Computed values

Crystal & Symmetry & Case & Method & Remark & Result & experimental value \\
\hline
NaBiO2 & I41/amd & - & PBE & - & hole mass (harmonic mean over directions) 0.255 m_e & - \\
NaLi$_3$AgCl$_3$Br$_2$ & No. 44 & - & PBEsol & doubtful & hole mass (harmonic mean over directions) 1.487 m_e & - \\
GaVC2 & P63mc & - & PW91 & - & hole mass (harmonic mean over directions) 0.776 m_e & - \\
monoclinic InSe & No. 12 & - & PBE+D3(BJ) & - & hole mass (harmonic mean over directions) 0.227 m_e & InSe (hexagonal): hole mass = 0.5 m_e (in the basal plane) \\
Sn$_4$S$_7$Se & No. 6 & - & PBE+D3(BJ) & doubtful & hole mass (harmonic mean over directions) 1.047 m_e & - \\
ZrO$_2$ & No. 137 & - & PBE & doubtful & hole mass (harmonic mean over directions) 1.563 m_e & - \\
Zn$_4$SnSiO$_8$ & No. 216 & - & r2SCAN+D3(BJ)-ATM & - & hole mass (harmonic mean over directions) 2.376 m_e; highest zone-centre vibration of the computed cell 783.5 cm⁻¹ & - \\
LiBiO3 & R-3 & - & PBE & - & hole mass (harmonic mean over directions) 3.429 m_e & - \\
GeSb$_2$Se$_4$ & No. 160 & - & r2SCAN & - & hole mass (harmonic mean over directions) 0.152 m_e & - \\
WMoS$_2$Se$_2$ & No. 8 & - & r2SCAN+rVV10 & - & hole mass (harmonic mean over directions) 0.852 m_e & - \\
InTe & No. 160 & 2D sheet, 3 layers & r2SCAN+D3(BJ) & - & hole mass (harmonic mean over directions) 0.915 m_e & - \\
LaScNb$_2$O$_8$ & No. 8 & - & optB88-vdW & - & hole mass (harmonic mean over directions) 3.760 m_e & - \\
Sn3Si5GeC9 & P31m & - & TPSS & - & hole mass (harmonic mean over directions) 0.465 m_e & - \\
Sr$_4$Te$_3$S & No. 221 & - & r2SCAN & - & hole mass (harmonic mean over directions) 0.410 m_e; shear modulus (Hill average) 24.54 GPa; Young's modulus (Hill average) 60.50 GPa; highest zone-centre vibration of the computed cell 145.8 cm⁻¹; energy of mixing from SrTe and SrS in the Fm-3m structure 71.78 meV/atom; Poisson's ratio (Hill average) 0.233 & - \\
InGaS$_2$ & No. 31 & - & PBEsol & - & hole mass (harmonic mean over directions) 0.482 m_e & - \\
Pb$_2$SnS$_2$Se & No. 156 & - & r2SCAN & doubtful & hole mass (harmonic mean over directions) 0.112 m_e & - \\
In$_2$SeS & No. 156 & 2D sheet, 2 layers & PBE+D3(BJ) & - & hole mass (harmonic mean over directions) 3.204 m_e & - \\
Sc$_6$Al$_3$InN$_{10}$ & No. 38 & - & r2SCAN & doubtful & hole mass (harmonic mean over directions) 0.494 m_e & - \\
Na$_3$OBr antiperovskite & - & - & LDA & - & hole mass (harmonic mean over directions) 1.279 m_e & - \\
ScNbO$_4$ & No. 7 & - & PBEsol & - & hole mass (harmonic mean over directions) 3.485 m_e & - \\
HfSn$_3$Si$_2$Ge$_2$O$_{16}$ & No. 25 & - & PBE & - & hole mass (harmonic mean over directions) 1.502 m_e; energy of mixing from Sn2SiGeO8 and Hf2SiGeO8 in the Immm structure 5.757 meV/atom & - \\
NiPO3 & C2/m, No. 12 & - & rev-vdW-DF2 & not the ground state & hole mass (harmonic mean over directions) 3.077 m_e; largest spin moment on one atom 1.547 μB & - \\
β-GaS & - & 2D sheet, 1 layer & GLLB-SC & - & hole mass (harmonic mean over directions) 4.091 m_e & - \\
Ge$_4$SOSeTe & No. 6 & - & PBE & - & hole mass (harmonic mean over directions) 0.472 m_e & - \\